PBEsol run on ordered Hg0.5Zn0.5S0.5Se0.5 (space group No. 156), (11-20) surface plane, 6.1 Å slab finished: mean distance to the nearest neighbour = 2.382 Å, distance between the film's outermost nuclei = 4.744 Å, shortest distance between two atoms = 2.248 Å